compound & case & functional & net Bader charge of the iridium atom in the ground state [e] & Ir Bader charge (core-hole state, incl. hole charge) [e] \\
\hline
pristine Ir(111) & surface Ir atom (bonded to 9 Ir, and to S of the adsorbate; 0.1 Å above the adsorbate-free surface's top heavy atom; one of 2 alike) beside intact adsorbed SO2, 0.98 nm⁻² coverage & r2SCAN on r2SCAN+rVV10 geometries & -0.02 & -0.17 \\